1. Cu<sub>2</sub>BiO<sub>4</sub> (Fddd): r2SCAN+U EFG tensor eigenvalue V<sub>zz</sub> for Bi 50.5 ×10²¹ V/m², EFG asymmetry parameter η at the Bi site 0.19, magnitude of the Bi quadrupole coupling constant 515 MHz, highest nuclear quadrupole resonance frequency of bismuth 85.6 MHz, EFG tensor eigenvalue V<sub>zz</sub> for Cu -12.1 ×10²¹ V/m², EFG asymmetry parameter η at the Cu site 0.11
2. CoCu<sub>2</sub>F<sub>6</sub> (C2/m): r2SCAN+U EFG tensor eigenvalue V<sub>zz</sub> for Cu -22.4 ×10²¹ V/m², EFG asymmetry parameter η at the Cu site 0.09, magnitude of the Cu quadrupole coupling constant 119 MHz, highest nuclear quadrupole resonance frequency of copper 59.5 MHz, EFG tensor eigenvalue V<sub>zz</sub> for Co 8.09 ×10²¹ V/m², EFG asymmetry parameter η at the Co site 0.16